{"compound": "monoclinic SiZn", "space_group": "P2_1/m", "method": "r²SCAN", "calculated density [g/cm³]": 4.323, "mean nearest-neighbor separation [Å]": 2.374, "cell parameter a [Å]": 4.458, "b [Å]": 3.821, "c lattice constant [Å]": 4.607, "β angle of the conventional unit cell [deg]": 113.8}
{"compound": "tetragonal AlCd2NaS4", "space_group": "I-42m", "method": "HSE06", "frequency of the lowest Γ-point optical mode (negative values denote imaginary frequencies) [cm-1]": 64.96}